Computed values

Q: What does r²SCAN give for Nb4Cr (space group I4/m)?
A: The density of states N(E) averaged over approximately EF ± 0.2 eV is 1.224 states/eV per atom, the Hill-averaged shear modulus GH is 13.65 GPa, the isotropic Young's modulus in the Voigt–Reuss–Hill (VRH) scheme is 39.97 GPa, the elastic stiffness constant C11 is 217.5 GPa, the elastic stiffness constant C12 is 170.7 GPa and the elastic stiffness constant C13 is 155.2 GPa.

Q: What does rigid-ion Morse (force field) give for Sr2SiO4 (space group I4/mmm) (remark: without LO-TO splitting)?
A: The highest Γ-point phonon frequency is 798 1/cm.

Task: estimate the EAM (force field) result for AuAgNi8 (space group P2/m) (remark: without LO-TO splitting).
Answer: highest Γ-point phonon frequency 289 1/cm

Q: What does r²SCAN give for ordered AlP0.25As0.75 (space group I-42m) (remark: without LO-TO splitting)?
A: The highest Γ-point phonon frequency is 409 1/cm.